* rhombohedral AlBiO3 (11-20), film 10.7 angstroms in thickness: r²SCAN (remark: doubtful: it includes the strain energy of another functional's geometry) surface formation energy 1.42 J/m2
* MnFe2Co (P4mm), (110) surface, 5.9 Å film: MEAM (force field) surface formation energy 2.05 J/m2
* eta carbide (Fe2C), (001) facet, film 7.0 angstroms in thickness: GGA-PBE (remark: doubtful: it includes the strain energy of another functional's geometry) surface formation energy 2.66 J/m2
* PbSr (010) (Cmcm), film 12.2 angstroms in thickness: PET-MAD-S 1.6 (machine-learned potential) surface formation energy 0.34 J/m2
* Al3Ru2 (001) (I4/mmm), film 14.3 angstroms in thickness: GGA-PBEsol surface formation energy 1.43 J/m2
* MgSiO3 (11-20) (R3c), film 9.7 angstroms in thickness: r²SCAN+rVV10 (remark: doubtful: it includes the strain energy of another functional's geometry) surface formation energy 1.67 J/m2
* LiBSe2 (11-20) (P3m1), film 7.0 angstroms in thickness: PET-MAD-S 1.6 (machine-learned potential) surface formation energy -0.21 J/m2
* Al2NiCo (100) (P21), film 9.1 angstroms in thickness: PET-OMat-S (machine-learned potential) surface formation energy 1.82 J/m2
* hcp Cu (0001) (P63/mmc), film 22.7 angstroms in thickness: SevenNet-0 (machine-learned potential) surface formation energy 1.30 J/m2; vs expt.: Cu (Fm-3m): mean surface energy = 1.67 J/m² (near melting point)
* Ru (Fm-3m), (001) surface, 5.6 Å film: LDA surface formation energy 3.70 J/m2
* dhcp Co (P63/mmc), (0001) surface, 6.1 Å film: PET-OMat-S (machine-learned potential) surface formation energy 2.11 J/m2; vs expt.: Co (phase not stated): mean surface energy = 1.95 J/m² (at melting point)
* Mg3SSeTe (100) (Imm2), film 6.4 angstroms in thickness: PET-MAD-S 1.6 (machine-learned potential) surface formation energy 0.53 J/m2